formula; space group; case; method; remark; result
tetragonal barium titanate; P4mm; ε_biax = +1.6% in the (110) plane; PET-OMat-S+D3(BJ) (machine-learned potential); -; "strain energy per atom 5.142 meV atom⁻¹; ⟨σ∥⟩ (tension positive) 3.801 GPa"
cubic SrTiO3; Pm-3m; -2% uniaxial strain along [001]; PET-OMAD-S (machine-learned potential); -; "strain energy per atom 4.542 meV atom⁻¹; uniaxial stress (+ tensile, − compressive) -6.339 GPa"
ordered Ga0.5Al0.5P; R3m; ε_biax = -2.25% in the (11-20) plane; GFN1-xTB (tight binding); -; "strain energy per atom 10.01 meV atom⁻¹; ⟨σ∥⟩ (tension positive) -3.355 GPa"
Cu2Ti3TeP6O24; R3; -1.5% biaxial strain in the (0001) plane; PET-MAD-S 1.6+D3(BJ) (machine-learned potential); -; "strain energy per atom 2.525 meV atom⁻¹; ⟨σ∥⟩ (tension positive) -2.002 GPa"
21R-silicon carbide; R3m; uniaxial strain ε = +1.5% along [1-100]; PET-MAD-S 1.6 (machine-learned potential); -; "strain energy per atom 3.059 meV atom⁻¹; uniaxial stress (+ tensile, − compressive) 6.301 GPa"
Ir2Cu; I4/mcm; +2% biaxial strain in the (001) plane; PET-OMAD-S (machine-learned potential); -; "strain energy per atom 13.23 meV atom⁻¹; ⟨σ∥⟩ (tension positive) 7.829 GPa"
B2AsSb; P3m1; ε_biax = -1.6% in the (0001) plane; DFT-PBE; -; "strain energy per atom 8.368 meV atom⁻¹; ⟨σ∥⟩ (tension positive) -5.156 GPa"
FeCo3; P4/mmm; ε_biax = +2% in the (100) plane; MEAM (force field); -; "strain energy per atom 10.75 meV atom⁻¹; ⟨σ∥⟩ (tension positive) 7.083 GPa"
wurtzite cadmium sulfide; -; ε_biax = -0.75% in the (0001) plane; Stillinger-Weber (force field); -; "strain energy per atom 1.220 meV atom⁻¹; ⟨σ∥⟩ (tension positive) -1.059 GPa"
ordered Ge0.5Si0.5O2; P63; +3% strain along the [0001] axis, no transverse cell relaxation; PET-OMAD-S (machine-learned potential); -; "strain energy per atom 8.860 meV atom⁻¹; uniaxial stress (+ tensile, − compressive) 5.723 GPa"
WMoIrPt; Pmm2; uniaxial strain ε = -2% along [001]; DFT-PBE; doubtful; strain energy per atom 9.309 meV atom⁻¹
Ga2AlSb3; Imm2; (001)-plane biaxial strain: +3.6%, cell clamped out of plane; DFT-PBE; doubtful; strain energy per atom 22.65 meV atom⁻¹